{"compound": "titanium diffusion along the Σ=5 (001) twist boundary of face-centred cubic Al", "method": "r²SCAN", "remark": "this method missed its lab check", "segregation energy from the energetically most favorable site in bulk aluminum (negative if exothermic) [eV]": -0.26}